DFT results

r²SCAN gives PdPt5B4 in C2 a formation energy of -0.2 eV/atom.
r²SCAN gives a neutral Al vacancy (V_Al) in InGa2AlP4 in I-4 (40-atom supercell) a mean outward shift of the defect site's first shell of neighbours of -0.012 Å and a largest shift of a host atom of 0.052 Å.